Calculated properties

Calculations on the (H(i)–H(i)) defect complex in baddeleyite-type hafnia (net spin 0 μB at charge +2 and 1 μB at charge +1) with HSE (remark: one charge is never the lowest (negative U); the pair isn't bound at some charges; the host also self-traps holes; such energies were too low in their lab check) yield a vertical emission energy if radiative (hole capture at charge +1) of 4.35 eV.

Calculations on the (Fe(i)–Zn(Si)) defect complex in silicon-I (net spin 4 μB at charge 0 and 3 μB at charge -1) with HISS (remark: such values missed their lab check) yield a vertical emission energy if radiative (electron capture at charge 0) of 0.37 eV, a vertical photoionization energy (electron release from charge -1) of 0.58 eV, a vertical emission energy if radiative (hole capture at charge -1) of 0.84 eV and a vertical photoionization energy (hole release from charge 0) of 1.05 eV.

Calculations on a B(i) center in 4H-silicon carbide (net spin 1 μB at charge +2 and 0 μB at charge +1) with HSE (remark: such energies were too low in their lab check) yield a vertical emission energy if radiative (electron capture at charge +2) of 1.19 eV, a vertical photoionization energy (electron release from charge +1) of 2.25 eV, a vertical emission energy if radiative (hole capture at charge +1) of 0.89 eV and a vertical photoionization energy (hole release from charge +2) of 1.95 eV.

With DD-r²SCAN, we obtain for a technetium dopant on a gallium site in monoclinic gallium(III) oxide (on the Ga site with 6 O neighbours at a mean 2.00 Å, net spin 2 μB at charge +2 and 3 μB at charge +1) (remark: such values missed their lab check) a vertical emission energy if radiative (electron capture at charge +2) of 3.24 eV and a vertical photoionization energy (electron release from charge +1) of 5.29 eV.

With HISS, we obtain for Si on N's site in beta-Si3N4 (P63/m) (on the N site with 3 Si neighbours at a mean 1.73 Å, net spin 1 μB at charge 0 and 0 μB at charge -1, in a metastable form at charge -1) (remark: one charge is never the lowest (negative U); such values missed their lab check) a vertical emission energy if radiative (electron capture at charge 0) of 1.05 eV, a vertical photoionization energy (electron release from charge -1) of 2.55 eV, a vertical emission energy if radiative (hole capture at charge -1) of 4.08 eV and a vertical photoionization energy (hole release from charge 0) of 5.57 eV.

Calculations on a Ga(Al) center in α-aluminum oxide (R-3c) (net spin 1 μB at charge +1 and 0 μB at charge 0) with DD-r²SCAN (remark: such values missed their lab check) yield a vertical emission energy if radiative (electron capture at charge +1) of 7.20 eV and a vertical photoionization energy (hole release from charge +1) of 2.95 eV.

With DD-r²SCAN, we obtain for a Cr(Si) center in quartz (silica) (P3_221) (net spin 2 μB at charge 0 and 3 μB at charge -1) (remark: such values missed their lab check) a vertical emission energy if radiative (electron capture at charge 0) of 3.08 eV, a vertical photoionization energy (electron release from charge -1) of 6.69 eV, a vertical emission energy if radiative (hole capture at charge -1) of 3.89 eV and a vertical photoionization energy (hole release from charge 0) of 7.50 eV.

With HISS, we obtain for a Mn(Ga) center in wurtzite gallium nitride (P6_3mc) (net spin 3 μB at charge +1 and 4 μB at charge 0) (remark: such values missed their lab check) a vertical emission energy if radiative (electron capture at charge +1) of 2.45 eV, a vertical photoionization energy (electron release from charge 0) of 3.80 eV, a vertical emission energy if radiative (hole capture at charge 0) of 0.26 eV and a vertical photoionization energy (hole release from charge +1) of 1.61 eV.